Calculations on V_Si near the interface of SiO2 on the polar faces of 4H-SiC, model 4 (1.3 Å deep in 4H-SiC from interface 2, SiO2 on the (000-1) C face, 4-fold C-coordinated site) with TASK (remark: one site in one model; shallow levels aren't counted; the defect moves or rebonds away from this site; includes a wider rearrangement of the stack) yield a stable charge state at the VBM of 4H-SiC of 2 e and a q at EF = E_CBM (4H-SiC) of -1 e.